rev-vdW-DF2 gives Al_Si in NiSi(010) (Ni/Si-terminated, site depth 1.6 Å) (b < a < c setting) (remark: this method missed its lab check on pure metals) a substitution energy of Al for Si relative to bulk Al and bulk Si of 0.03 eV and an E_seg (vs. equivalent site 5.0 Å deep, negative when this site is preferred) of 0.07 eV.
optB88-vdW//rev-vdW-DF2 gives CH3C(C)CHC(C)CH3* → CH3C(C)CHC(C)CH2* + H* on Ru(0001) precovered with 3.9 O/nm² (supercell area of 1.02 nm²) (remark: not checked against measurements) a ΔE_rxn (species adsorbed separately) of 0.63 eV.
r²SCAN + spin-orbit coupling + Boltzmann transport with a constant mean free path gives HfRuSi [Ima2, #46] (r²SCAN geometry, c < a < b setting) (remark: not checked against measurements) a three-axis average of the transverse orbital MR at a field-mean free path product of 100 T nm of 1.8 %, a three-axis average of the transverse orbital MR at a field-mean free path product of 1000 T nm of 40 %, a longitudinal orbital magnetoresistance Δρ/ρ at Bℓ = 100 T nm, averaged over three axes of 0.48 % and a longitudinal orbital magnetoresistance Δρ/ρ at Bℓ = 1000 T nm, averaged over three axes of 9.5 %.
HSE06 on r²SCAN+rVV10 geometries gives F_O substitutional defect at the 180° DW on (100) in tetragonal PbTiO3 (a, b lattice-matched to SrTiO3, defect charge +1 e, position (0.5, 0.5, 0) in fractions of the non-polar parent unit cell, 1 defect/65 Å² of domain wall, wall constrained to stay flat while moving) (remark: not checked against measurements; may not be converged with the cell's length) a clean-wall barrier for an equal wall area of 0.402 eV.
r2SCAN gives GaN in the flat-layer P6_3/mmc-type hexagonal structure (planarity imposed), 50% of cation sites occupied by In (σ = 0, single SQS configuration, Ga24In24N48) (remark: not checked against measurements) an a-axis lattice parameter of 3.515 angstrom and a c-axis lattice parameter of 4.883 angstrom.
r²SCAN ΔSCF on r²SCAN+rVV10 geometries gives a C atom (in C3H7Si; bonded to 2 H and 2 C) of reacted Si(nPr)Cl3 (split into C3H7Si (on Mo) and 3 × Cl (on Mo)) on adsorbate-free Mo(110) (coverage = 0.89/nm2) (remark: not checked against measurements; other products may be lower) an initial-state part of the C 1s shift (relative to C bonded to 2 H and 2 C in gaseous Si(nPr)Cl3, after adding the adsorbate-free surface's work function) of -0.01 eV.
r²SCAN-D4//ωB97X-D3(BJ) gives gaseous IrHCl⁻ (triplet, anion of: chlorohydridoiridium) (remark: the singlet is spin-contaminated, so the true gap is probably about twice this) a relative electronic energy of the singlet (triplet = 0) of 0.42 eV.
TASK on r²SCAN geometries predicts that Al-substituted In2O3 (Ia-3, 6.25% of the In sublattice, dopant concentration 1.9×10²¹ cm⁻³) (ordered neutral dopants, site CN = 6 (O neighbors), undoped-host lattice (r2SCAN), site sym. -3, w/o SOC) (remark: not checked against measurements; another form is close in energy, and other methods may prefer it) has a relative conduction band velocity at E_F assuming one electron per dopant (doped over undoped, with the dopant-array band-folding correction) of 0.97, a retained spectral weight (unfolded conduction band, at the level for 1 electron/dopant) of 97 %, an Al character of the conduction band at the Fermi level corresponding to one electron per dopant of 0.6 % and a CB weight on replaced host atom (undoped, at E_F for n = N_dopant) of 3.4 %.